Mo(CH2CHCH2)(CO) adsorbed on Mo(111) | RPBE//rev-vdW-DF2 (remark: the same calculation in rev-vdW-DF2 missed its lab check) | formation energy taking Mo(s), CH₄(g), H₂O(g) and H₂(g) as the reference states 3.98 eV
an interstitial O2 molecule in amorphous InGaZnO4 (cooled at 270 K/ps), at a site beside a void where it rests at charge 0 as a triplet O2 molecule, with O bonded to no metal, and O bonded to no metal, Fermi level at the conduction band minimum, against O2 gas | HSE06 (remark: a learned potential made the glass; not checked against measurements, and a related check on crystals missed; without dispersion; one site in one model) | defect formation energy E^f[X^q] for q = 0 0.94 eV | defect formation energy E^f[X^q] for q = -1 -0.06 eV | defect formation energy E^f[X^q] for q = -2 -0.34 eV